Calculated properties

NiRu4Si5 (space group C2/m), (100)-oriented surface, 5.9 Å slab
functional: PET-OMat-S (machine-learned potential)
E_surf: 1.49 J/m2

In2MgSr8 (space group Immm), (001)-oriented surface, 16.1 Å slab
functional: PET-OMat-S (machine-learned potential)
E_surf: 0.40 J/m2

NiBa2F6 (space group P-3m1), (0001)-oriented surface, 9.0 Å slab
functional: PBEsol
E_surf: 0.39 J/m2

CoTi (space group Pnma), (100)-oriented surface, 7.8 Å slab
functional: MACE-MPA-0 (machine-learned potential)
E_surf: 2.29 J/m2